Calculated properties

IrNi5 (P-62m), at 4 GPa / AM05 / theoretical Eg 0.0 eV
Hf₂ZrSn₂Se₁₀ (P-3m1), biaxially strained by +2% in the (0001) plane / r2SCANh / theoretical Eg 1.3 eV